Calculated properties

## intermetallic Sr2AuSn3 (Cm, #8), 197Au nuclear gamma resonance (NGR) spectrum
r²SCAN results
Au quadrupole splitting: -0.78 mm/s
electric field gradient (EFG) Vzz at gold nuclei: -7.13 ×10²¹ V/m²
(Vxx − Vyy)/Vzz at the Au site: 0.40